Calculations on Zr3NiO (Cmcm) (-0.5% uniaxial strain along [100]) with PET-MAD-S 1.6 (machine-learned potential) yield an energy relative to the unstrained cell of 0.242 meV/atom and a uniaxial stress, positive in tension of -0.938 GPa.
With EAM (force field), we obtain for L10 AuCu (-0.8% uniaxial strain along [110]) (remark: doubtful: it relaxed to a cell whose proportions differ from the given one's by over 8%) an energy relative to the unstrained cell of 0.232 meV/atom and a uniaxial stress, positive in tension of -0.658 GPa.
Calculations on Ti4GaSn (P-6m2) (+1% biaxial strain in the (0001) plane, other dimensions held) with PET-MAD-S 1.6 (machine-learned potential) yield an energy relative to the unstrained cell of 3.268 meV/atom and a mean in-plane stress, positive in tension of 2.964 GPa.
With PBEsol, we obtain for AuCu5Sn6 (C2/m) (+2.25% shear strain between [001] and [010]) (remark: doubtful) an energy relative to the unstrained cell of 0.712 meV/atom.
With GFN1-xTB (tight binding), we obtain for In2Ga3P5 (Cm) (+2.4% uniaxial strain along [010]) an energy relative to the unstrained cell of 3.723 meV/atom and a uniaxial stress, positive in tension of 2.095 GPa.
Calculations on Ca₂CuF₈ (No. 12) (+3% biaxial strain in the (010) plane) with SevenNet-l3i5 (machine-learned potential) yield an energy relative to the unstrained cell of 10.10 meV/atom and a mean in-plane stress, positive in tension of 3.744 GPa.
With BKS (force field), we obtain for SiO2 (P212121) (+2% biaxial strain in the (010) plane, other dimensions held) an energy relative to the unstrained cell of 1.672 meV/atom and a mean in-plane stress, positive in tension of 0.939 GPa.
Calculations on Cs₂MnF₆ (No. 164) (+1% biaxial strain in the (0001) plane) with PET-OMat-S (machine-learned potential) yield an energy relative to the unstrained cell of 0.479 meV/atom and a mean in-plane stress, positive in tension of 0.411 GPa.